MgZn₂Hg₃S₅Se (Cm) / DFT-LDA (remark: doubtful: it includes the strain energy of another functional's geometry) / formation energy: -0.62 eV/atom
MgScPtAg (F4̄3m) / hybrid DFT (HSE06) / density of states within about 0.2 eV of the Fermi level: 0.465 states/eV per atom / mean Fermi velocity: 7.493 10⁵ m/s
La₃MoO₆ (R3̄) / DFT (PBEsol) (remark: not the ground state; doubtful: two programs disagree under PBEsol) / largest spin moment on one atom: 1.861 μB
MgPd₂Ga (Cmcm) / hybrid DFT (HSE06) / volume: 15.1 Å³/atom